Calculated properties

r2SCAN+rVV10 gives HgBaO2 [P63/mcm] a calculated density of 7.46 g/cc, an energy above the lowest-energy combination of other phases of 75 meV per atom and a cohesive energy of the solid of 3.89 eV/atom.
r²SCAN gives CdRbAs [P4/nmm] a volume per atom of 30 Å³/atom.
HSE06 gives Ta2Te2O11 [Imm2] a calculated energy band gap of 4.1 eV.
r2SCAN+rVV10 gives Sn7CsSe8S6 [P-3] a net magnetic moment μ of 0.0 μB per atom.
r²SCAN gives Al8Y5La3O24 [Pm] a volume per atom of 10 Å³/atom.
RPBE gives a (10-11)-oriented surface of Sn3Co2Te3 [R-3] a DFT-RPBE adsorption energy E_ads of C of 3.78 eV, an adsorption energy of CH3 calculated with the RPBE functional of 0.56 eV and a RPBE adsorption energy of C relative to that of CH3 of 3.23 eV.
r2SCAN+rVV10 predicts that a (100)-oriented surface of SnAgBaLiS4 [I-4] has an E_vac − E_VBM of 5.9 eV.
r²SCAN predicts that a (011)-oriented surface of B8SbAs5P2 [Pm] has a surface energy σ of 1.2 J m-2.